Q: What does RPBE on r²SCAN geometries give for the recoil ejection of SiF3 from the surface of H-terminated Si(100)-(2×1) (one H per dimer atom) after addition of 2.5 HF per nm² (SiF3 group with 1 Si–Si back-bond and its Si at 0.93 Å below the outermost atom, launched as a whole along the outward normal, 1.18 nm² surface cell, T = 0 K) (remark: the same calculation in r2SCAN missed its lab check on differences between elements' cohesive energies)?
A: The frozen-atom removal energy (to take neutral SiF3 far away with every atom frozen) is 2.19 eV.